First-principles data

crystal & symmetry & system & functional & remark & result \\
\hline
extra copper atom in amorphous SiO$_{2}$ with an OH content of one group per six Si atoms & - & charge state q = +1, electron chemical potential at midgap, average over the cells' most stable sites & PBEsol on r²SCAN geometries & not checked against measurements; the glass is a bond-switching model & solution energy (against bulk Cu) 1.74 eV; solution energy (against a free Cu atom) -2.33 eV \\
Ti3AlC2 & P63/mmc & r2SCAN structure & LAK + Boltzmann transport with a constant mean free path & the same calculation in r2SCAN missed its lab check; so anisotropic that a polycrystal's value can lie far from the mean & ordinary weak-field Hall coefficient at 295 K (negative if electron-like) (field along a) 2.93 ×10⁻¹⁰ m³/C; ordinary weak-field Hall coefficient at 295 K (negative if electron-like) (field along c) 2.72 ×10⁻¹⁰ m³/C; ordinary weak-field Hall coefficient at 295 K (negative if electron-like) (averaged over directions) 2.86 ×10⁻¹⁰ m³/C \\
amorphous HfO2 with 6.7 OH per nm² & - & reaction O-H* + HfCpCl3 → O-Hf(C5H5)Cl2* + HCl (HfCpCl3 = trichloro(cyclopentadienyl)hafnium) at a full inhibitor layer of (dimethylamino)trimethylsilane (bound by SiMe3(NMe2) + H* → SiC3H9* + C2H7N; 2.5 per nm²), 1.19 nm² cell & r²SCAN+rVV10 & not checked against measurements; from a constrained structure, not a true saddle; one patch of a glass that a learned potential made & transition-state energy (relative to the separated reactants) 0.73 eV; activation barrier (from the adsorbed state) 1.48 eV; shift of the transition-state energy by the inhibitor (inhibited less uninhibited surface, each at its best site) 1.93 eV \\
the second transition state in the aqueous cleavage of the Si-Si bond of Si(OH)-Si across the dimer of a nine-atom cage cut from Si(100) and capped with H (a cluster model of silicon) by water & - & 3 further explicit waters, in pure water, direct path with no adduct; at this point: 2 H transfers & B3LYP-D4/C-PCM & - & Si-Si distance (bond to the leaving group) 3.983 Å; magnitude of the imaginary frequency 1078 cm-1 \\
gaseous CH2tBu & - & name: neopentyl radical & r²SCAN-D4//ωB97X-D3(BJ) & this method's mean absolute error is over its lab check's limit & adiabatic electron affinity -0.05 eV \\
LaIrGe & I4$_{1}$md, No. 109 & r2SCAN lattice parameters and atomic positions & LAK + Boltzmann transport with a constant mean free path & not checked against measurements & transverse orbital magnetoresistance Δρ/ρ (averaged over three axes, with field times mean free path at 100 T nm) 1.4 %; transverse orbital magnetoresistance Δρ/ρ (averaged over three axes, with field times mean free path at 1000 T nm) 35 %; longitudinal orbital magnetoresistance Δρ/ρ (averaged over three axes, with field times mean free path at 100 T nm) 0.57 %; longitudinal orbital magnetoresistance Δρ/ρ (averaged over three axes, with field times mean free path at 1000 T nm) 7.8 % \\
InF$_{3}$ surface with (01-12) orientation & - & reaction In(C2H5)* + 2 F* → In vacancy + InF2(C2H5)(g) at a top In atom (originally bonded to 6 F), 1.17 nm^2 surface supercell & rev-vdW-DF2//r²SCAN+rVV10 & not checked against measurements; a state may be metastable & desorption energy of the etch product 3.36 eV \\
amorphous InGaZnO4 & - & Zn atom (bonded to 4 O at 1.89 to 1.98 Å), defect-free, quenched sample 1 & r²SCAN & such values missed their lab check; a learned potential made the glass & quadrupole coupling C_Q of ⁶⁷Zn -12.3 MHz; field-gradient asymmetry η 0.23 \\
amorphous oxide with a metal composition of In:Ga:Zn = 4:2:3 & - & O atom (bonded to 3 In; 2.51 Å from the defect) at an O vacancy (charge +2; the missing O was bonded to 4 In; nearest metals In at 2.3 Å, In at 2.3 Å, In at 2.6 Å, In at 2.6 Å and In at 3.3 Å) & r²SCAN & not checked against measurements; a learned potential made the glass; without the cell's charged background, about 0.2 eV higher per unit of positive charge; with the core hole its sign may differ & initial-state O 1s binding-energy shift (relative to its element's mean in the defect-free film) -0.17 eV; initial-state O 1s binding-energy shift (relative to the same atom without the defect) 0.49 eV \\
the gas-phase protolysis TaI5 + CH3OH → Ta(CH3O)I4 + HI & - & - & ωB97M-V//ωB97X-D3(BJ) & this method missed its lab check on transition metals' reaction enthalpies & reaction enthalpy at 298 K -67.0 kJ/mol; Gibbs energy of reaction at 100 °C and 1 bar -66.9 kJ/mol; Gibbs energy of reaction at 200 °C and 1 bar -66.8 kJ/mol; Gibbs energy of reaction at 300 °C and 1 bar -66.9 kJ/mol; Gibbs energy of reaction at 400 °C and 1 bar -67.0 kJ/mol \\
amorphous oxide with a metal composition of In:Ga:Zn = 1:2:1 & - & In atom (bonded to 6 O; 3.21 Å from the defect) at interstitial H (charge -1; as H on metal; nearest metals In at 1.8 Å, In at 2.6 Å, In at 3.2 Å, In at 3.4 Å and Ga at 3.4 Å) & r²SCAN & not checked against measurements; a learned potential made the glass; usually not the lowest form at this charge; without the cell's charged background, about 0.2 eV higher per unit of positive charge; with the core hole its sign may differ & initial-state In 1s binding-energy shift (relative to its element's mean in the defect-free film) -0.57 eV; initial-state In 1s binding-energy shift (relative to the same atom without the defect) 0.17 eV \\
Si (Fd-3m) with Te on 1.85% of the Si sites (9.2×10²⁰ cm⁻³) & - & periodic array of neutral dopants, at the undoped r2SCAN lattice, no spin-orbit coupling & HSE06 on r²SCAN geometries & not checked against measurements & Fermi level above the conduction band edge 0.377 eV \\
the reaction CH3CH2CH2* → CH3CHCH2* + H* on Si-terminated NbSi2(10-12) & - & - & rev-vdW-DF2 & - & C-H distance in the transition state (breaking bond) 1.79 Å; magnitude of the transition state's imaginary frequency (rigid slab) 755 cm-1; net Bader charge on the adsorbate in the transition state -0.68 e; zero-point correction to the forward barrier -0.19 eV \\
the transition state of the gas-phase reaction Ru(C2H5)Cp(CO)2 + Si(NH2)4 → Ru(NH2)Cp(CO)2 + Si(NH2)3(CH2CH3) & - & singlet path; second reactant: a molecular model of an amino group; surface modeled: silicon nitride & ωB97X-D3(BJ) & another of the model's groups binds in the highest saddle, which may lie too low & magnitude of the imaginary frequency 193 cm-1; Ru-Si distance (additional bond between the two reactants) 2.67 Å; Ru-Si Mayer bond order (additional bond between the two reactants) 0.13; Ru-N distance (additional bond between the two reactants) 2.19 Å; Ru-N Mayer bond order (additional bond between the two reactants) 0.46; total Hirshfeld charge on the first reactant's atoms -0.01 e \\
Ir & Fm-3m & Ca on Ir's site at the top of the slip by 1/6[11-2] on (111) & RPBE on r²SCAN geometries & not checked against measurements & segregation energy (on the site nearest the fault plane, negative if bound) -0.388 eV \\
bare Si(100) in the p(2×2) buckled-dimer reconstruction & - & C atom (in C5MoO5; bonded to O and Mo; one of 5 alike) of reacted Mo(CO)6 (split into C5MoO5 (on Si) and CO (on Si)), adsorbate coverage of 0.85 per nm² & PBEsol ΔSCF on r²SCAN+rVV10 geometries & its lab check passed, but had no case like this; other products may be lower; less sure, as electrons probably drifted into a level that the hole pulls down & core-level C 1s binding energy (from the vacuum level of the adsorbate-free surface, calibrated to one measured line) 291.74 eV \\
SiHMe3 adsorbed on a free monolayer of h-BN & - & molecular adsorption, coverage 0.74 nm⁻² & r²SCAN+rVV10 & - & shortest nonbonded distance from adsorbate H to surface B 2.77 Å \\
α-cristobalite SiO2(101) with 4.9 single silanols per nm² & - & O atom (in H3O3Si; bonded to 2 O) of the adsorbed product of the step O-SiH3* + O3 → O-SiH2(OOOH)* (earlier: SiH3(NiPr2) binds at O-H and loses NiPr2 as HNiPr2), coverage 0.61 per nm² & PBEsol ΔSCF on r²SCAN+rVV10 geometries & its lab check passed, but had no case like this; the product may have lower forms; less sure, as electrons probably drifted into a level that the hole pulls down & core-level O 1s binding energy (from the vacuum level of the adsorbate-free surface, calibrated to one measured line) 541.06 eV; core-level O 1s binding-energy shift (relative to the substrate's own line) 3.12 eV \\
the reaction Ru(acac)2(CO)* → Ru(acac)(CO)* + acac* on Ru/Si-terminated CsCl-type RuSi(110) & - & acac: acetylacetonate & harmonic transition-state theory on RPBE//rev-vdW-DF2 & - & log10 of the forward rate constant in s⁻¹ (200 °C) 8.1; log10 of the forward rate constant in s⁻¹ (300 °C) 8.8; log10 of the forward rate constant in s⁻¹ (400 °C) 9.4; log10 of the backward rate constant in s⁻¹ (300 °C, per site at unit coverages) 8.0 \\
CH3NH2 adsorbed on Ru(10-15) & - & - & rev-vdW-DF2 & - & zero-point energy change on adsorption 0.07 eV; net Bader charge on the adsorbate 0.12 e; work function change on adsorption (one adsorbate per 1.35 nm²) -0.68 eV; highest harmonic wavenumber of the adsorbate 3381 cm-1 \\
OH-terminated amorphous TiO$_{2}$ (4.1 OH nm⁻²) & - & reaction O-H* + Ru(cymene)(chd) → O-Ru(chd)(cymene·H)* (Ru(cymene)(chd) = (1,3-cyclohexadiene)(p-cymene)ruthenium), supercell area 1.46 nm², p$_{gas}$ = 10 Pa & transition-state theory on rev-vdW-DF2//r²SCAN+rVV10 & this method missed its lab check on sticking probabilities; a lower path may exist; one patch of a glass that a learned potential made; with estimated vibrations & log10 of the rate constant of the reaction from the adsorbed state in s⁻¹ (250 °C) -1.9 \\
reaction Mo((CH3)3CNH)N* → Mo((CH3)3CN)N* + H* on Mo/N-terminated β-Mo2N(001) & - & - & r²SCAN+rVV10//rev-vdW-DF2 & this method puts whole depositions too far uphill; the program warned about an electronic state & reaction energy (each species adsorbed separately) -0.14 eV \\
EtCpH adsorbed on Co/Si-terminated CoSi2(110) & - & EtCpH: 1-ethylcyclopentadiene & r²SCAN+rVV10//rev-vdW-DF2 & the same calculation in rev-vdW-DF2 missed its lab check & adsorption energy (negative if bound) -1.93 eV; formation energy (against CH4(g) and H2(g)) 6.09 eV \\
H-Ge(111) surface with each top Ge atom singly terminated & - & etch step (*Ge)SiI3 + I2(g) → *GeI + SiI4(g) (I2 breaking the last Si-Ge back bond), supercell cross-section 1.25 nm² & r²SCAN+rVV10 & - & zero-point correction to the activation barrier (from the adsorbed state) -0.02 eV; zero-point correction to the transition-state energy (relative to the separated reactants) -0.01 eV; zero-point correction to the adsorption energy before reaction 0.01 eV; zero-point correction to the reaction energy (from the separated reactants to the separated products) 0.01 eV \\
bare W(110) & - & O atom (in C5MoO5; bonded to C, and to 2 W of the surface) of the adsorbed product of the step Mo(CO)6 → Mo(CO)5* + CO*, coverage 0.88 per nm² & r²SCAN ΔSCF on r²SCAN+rVV10 geometries & its lab check passed, but had no case like this; the product may have lower forms & core-level O 1s binding energy (from the Fermi level, calibrated to one measured line) 531.39 eV \\
ZnO(0001) (wurtzite, hydroxylated, 5.6 bridging OH/nm²) & - & surface O atom (bonded to 2 Zn, and to Ga of the adsorbate; 0.2 Å above the adsorbate-free surface's top heavy atom) beside the adsorbed product of the step O-GaEt2* + H2O → O-GaEt(OH)* + C2H6 (earlier: GaEt3 binds at O-H and loses Et as C2H6), adsorbate coverage of 0.92 per nm² & HSE06 ΔSCF on r²SCAN+rVV10 geometries & its lab check passed, but had no case like this; the slab has an unscreened polarization field; the slab's own field lowers the top's lines by roughly 0.2 eV against the substrate's; the product may have lower forms & core-level O 1s binding energy (from the vacuum level of the adsorbate-free surface, calibrated to one measured line) 532.45 eV; core-level O 1s binding-energy shift (relative to the substrate's own line) -0.66 eV \\
SiBr$_{3}$N(CH$_{3}$)$_{2}$ adsorbate on the silicon-terminated (112) face of tetragonal-phase MoSi$_{2}$ & - & - & rev-vdW-DF2 & this method missed its lab check & adsorption energy (negative if bound) -1.03 eV; formation energy (against CH4(g), NH3(g), SiH4(g), HBr(g) and H2(g)) -1.98 eV \\
gaseous Rh(OAc)2 & - & name: bis(acetato)rhodium & PBE0-D3(BJ)//ωB97X-D3(BJ) & not checked against measurements; a ground state's spin is unsure & adiabatic ionization energy 8.53 eV \\
α-alumina & R-3c, No. 167 & Ir$_{\mathrm{Al}}$, spin-polarized, total moment 1 μB at charge state -3 and 0 μB at charge state -4 & HISS & one charge is never the lowest (negative U); an unsure charge correction; one vibration describes it poorly; such values missed their lab check & Huang Rhys factor (charge -3, from the geometry of charge -4) 57; effective phonon energy (charge -3, along the -3/-4 configuration coordinate) 31 meV; Huang Rhys factor (charge -4, from the geometry of charge -3) 41; effective phonon energy (charge -4, along the -3/-4 configuration coordinate) 42 meV; emission width at 0 K (hole capture at charge -4) 0.53 eV \\
Mg$_{2}$TiIr$_{5}$B$_{2}$ & P4/mbm, No. 127 & r2SCAN lattice parameters and atomic positions & r²SCAN+SOC + Boltzmann transport with a constant mean free path & the same calculation in r2SCAN missed its lab check; the mean Hall coefficient's sign depends on the scattering that is assumed; so anisotropic that a polycrystal's value can lie far from the mean & ordinary weak-field Hall coefficient at 295 K (negative if electron-like) (field along a) 7.54 ×10⁻¹⁰ m³/C; ordinary weak-field Hall coefficient at 295 K (negative if electron-like) (field along c) -8.63 ×10⁻¹⁰ m³/C; ordinary weak-field Hall coefficient at 295 K (negative if electron-like) (averaged over directions) 2.15 ×10⁻¹⁰ m³/C \\
gas-phase dissociation SiCp → Si + Cp & - & - & r²SCAN-D4//ωB97X-D3(BJ) & not checked against measurements & bond dissociation energy at 0 K 3.05 eV \\
interstitial H near the SiO$_{2}$/Si$_{0.75}$Ge$_{0.25}$(110) interface, with Si$_{0.75}$Ge$_{0.25}$ strained to match Si & - & 0.6-Å depth in Si$_{0.75}$Ge$_{0.25}$ relative to interface 2, 2 Si first neighbours at q = +1 versus 1 at q = -1 & HSE06 & one site in one model; this method missed its lab check & isotropic Si-29 hyperfine coupling of the atom with the most spin (charge state 0) -247.2 MHz \\